First-principles data

Compound; Space group; Functional; Formation energy from the elements [eV per atom]
CaLu2ZrN4; Cmmm, No. 65; r²SCANh; -1.92
CaHg3Cd8S12; P1, No. 1; HSEsol; -0.74